First-principles data

compound & theory & remark & result \\
\hline
α2-Ti$_3$Al(10$\bar{1}$0)/rhombohedral CuAlO$_2$(01$\bar{1}$2) & r2SCAN+rVV10 with HSE06 band edges & this method failed a lab check: a barrier's change between two metals on one substrate & electron barrier 1.51 eV; hole barrier 1.99 eV \\
film of Cr(110) on ZrO$_2$(101) (tetragonal zirconia type) & r2SCAN+rVV10 with HSE06 band edges & - & electron barrier 1.27 eV \\
tetragonal CuAl$_2$(101)/orthorhombic CuSbS$_2$(001) & r2SCAN+rVV10 with HSE06 band edges & this method failed a lab check: a barrier's change between two metals on one substrate & electron barrier 0.386 eV; hole barrier 1.25 eV \\
1L GeSe supported on ZrN(100) & r2SCAN+rVV10 with HSE06 band edges & this method failed a lab check: a barrier's change between two contacts, against spectra & electron barrier 0.199 eV; hole barrier 1.67 eV \\
Heusler Co$_2$MnSn(111)/hexagonal GaS(0001) & r2SCAN+rVV10 with HSE06 band edges & this method failed a lab check: a barrier's change between two metals on one substrate & electron barrier 0.451 eV; hole barrier 1.83 eV \\
film of Na(110) on orthorhombic perovskite-type SrHfO$_3$(001) & r2SCAN+rVV10 with HSE06 band edges & - & electron barrier 1.13 eV \\
Cmcm SrSn(001) on R3m Ga3PO7(11-20) & r2SCAN+rVV10 with HSE06 band edges & this method failed a lab check: a barrier's change between two metals on one substrate & electron barrier 1.08 eV; hole barrier 4.38 eV \\
hexagonal Sr(0001)/orthorhombic BaSiN$_2$(010) & r2SCAN+rVV10 with HSE06 band edges & this method failed a lab check: a barrier's change between two metals on one substrate & electron barrier 1.67 eV; hole barrier 2.46 eV \\
ε-Cu$_{15}$Si$_4$(100)/cubic SrZrO$_3$(100) & r2SCAN+rVV10 with HSE06 band edges & this method failed a lab check: a barrier's change between two metals on one substrate & electron barrier 1.15 eV; hole barrier 3.70 eV \\
Ti/BP(110) & r2SCAN with HSE06 band edges & this method failed a lab check: a barrier's change between two contacts on one III–V crystal; this method failed a lab check: a barrier's change between two nitrides or other such compounds on Si or Ge & electron barrier 0.889 eV; hole barrier 1.06 eV \\
tetragonal FePt(001)/loellingite FeAs$_2$(101) & r2SCAN+rVV10 with HSE06 band edges & this method failed a lab check: a barrier's change between two metals on one substrate & electron barrier 0.840 eV; hole barrier 0.483 eV \\
fcc Al(111)/monoclinic Bi$_2$O$_3$(10$\bar{1}$), lattice match 3 & r2SCAN+rVV10 with HSE06 band edges & this method failed a lab check: a barrier's change between two metals on one substrate & electron barrier 0.937 eV; hole barrier 2.12 eV \\
fcc Pt(100)/cubic Cu$_3$TaS$_4$(100) & r2SCAN+rVV10 with HSE06 band edges & this method failed a lab check: a barrier's change between two metals on one substrate & electron barrier 1.38 eV; hole barrier 1.46 eV \\
Pm-3m PrCd(110) on P3121 BeF2(01-11), fit 2 & r2SCAN+rVV10 with HSE06 band edges & this method failed a lab check: a barrier's change between two metals on one substrate; 4f levels left out & electron barrier 2.98 eV; hole barrier 8.09 eV \\
P63/mmc Er(0001) on P63/mmc MoS2(0001) & r2SCAN+rVV10 with HSE06 band edges & this method failed a lab check: a barrier's change between two metals on one substrate; 4f levels left out & electron barrier 0.556 eV; hole barrier 0.890 eV \\
trigonal SiTe$_2$(0001)/orthorhombic AlGaN$_2$(010) [wurtzite (10-10)], lattice match 2 & r2SCAN+rVV10 with HSE06 band edges & this method failed a lab check: a barrier's change between two metals on one substrate & electron barrier 2.28 eV; hole barrier 2.11 eV \\